Calculated properties

With PBEsol, we obtain for Al at the Σ17 (530)[001] symmetric tilt grain boundary in bcc Mo (1.15 solute atoms per nm²) (remark: the same calculation in r2SCAN missed its lab check) a segregation energy at the most stable site, relative to the most stable site in bulk Mo (negative = bound) of -0.11 eV.